First-principles data

At the PBEsol level, a Nb adatom on Mo(100) shows a shortest adatom–Mo bond length at the global-minimum site of 2.57 angstrom, an adatom z coordinate at its ground-state site, with the clean surface's topmost atom at z = 0 of 1.46 angstrom, a net atomic charge from Bader analysis at the most stable site of 0.13 e and an abs(ms) of the adatom from Hirshfeld partitioning, lowest-energy adsorption site of 0.00 μB.
According to r2SCAN+rVV10, a single C adatom on one-layer MoTe2 (remark: the adatom is metastable, as it's lower once it enters or rearranges the surface) has a shortest adatom–Mo bond length at the global-minimum site of 1.95 angstrom, an adatom z coordinate at its ground-state site, with the clean surface's topmost atom at z = 0 of -0.42 angstrom, a net atomic charge from Bader analysis at the most stable site of -1.08 e and an abs(ms) of the adatom from Hirshfeld partitioning, lowest-energy adsorption site of 0.00 μB.